crystal; space group; functional; volume [Å³/atom]
Na5Li2Hg; P4/nmm; DFT (r2SCAN); 29